the gas-phase dissociative ionization e⁻ + tBu → CMe2 + CH3⁺ + 2 e⁻, parent molecule: tert-butyl radical; r2SCAN-D4//ωB97X-D3(BJ) (remark: not checked against measurements; a ground state's spin is unsure); E_th (thermochemical, 0 K) 14.26 eV
melt-quenched amorphous InGaZnO₄ (quench rate 3 K/ps), Zn atom (bonded to 4 O; to 5 O without the defect; 3.33 Å from the defect) at interstitial H (charge +1; as a hydroxyl; nearest metals Ga at 2.3 Å, Ga at 2.7 Å, In at 2.8 Å, Zn at 2.9 Å and In at 3.0 Å); LAK on r2SCAN geometries (remark: such values missed their lab check; a learned potential made the glass; includes a lasting rearrangement of the glass); QCC C_Q for Zn-67 24.1 MHz
amorphous InZnO_x (In/Zn = 1/3), O atom (neighbours Zn at 1.97 Å (which has 4 O), Zn at 2.03 Å (4 O), Zn at 2.15 Å (4 O), In at 2.19 Å (4 O); 3.52 Å from the defect) at an O vacancy (charge +1; the missing O was bonded to 2 In and 1 Zn; nearest metals Zn at 1.8 Å, In at 2.2 Å, In at 2.3 Å, Zn at 3.2 Å and Zn at 3.3 Å); DFT (r2SCAN) (remark: a learned potential made the glass; it may ionize in a larger cell; this form is never the stable one in HSE06); s-channel spin population in the atom's projector augmented-wave sphere 0.005 electrons; p component of the local spin magnetization in the PAW sphere 0.054 electrons
Ti-doped antipolar orthorhombic Pbca HfO₂ with 6.25% of the cation sites occupied by Ti, clamped to the polar phase's (111) plane at +3% biaxial strain, in its own lowest orientation, one quasi-random Hf30Ti2O64 cell; r2SCAN+rVV10; mean net Bader charge of Ti 2.35 e; mean net Bader charge of Hf 2.73 e; mean net Bader charge of O -1.36 e